Calculated properties

With r2SCAN+U, we obtain for a (01-1)-oriented surface of triclinic Mn<sub>4</sub>CaSi<sub>5</sub>O<sub>15</sub> (P-1) a surface energy γ of 0.67 J/m^2.
With HSE06, we obtain for tetragonal InZn<sub>2</sub>CuSe<sub>4</sub> (I-42m) a N<sub>v</sub>*K* for holes (HSE06) of 0.9, a minimum effective mass of holes over all directions at the HSE06 level of 0.65 m_0, a largest principal hole effective mass (HSE06) of 0.87 m_0, a minimum vertical separation between the two highest valence bands near the VBM (HSE06) of 0.05 eV, an assured HSE06 complexity factor for holes of 0.9 and an assured DOS mass m<sub>d</sub>* for holes from HSE06 of 0.66 m_0.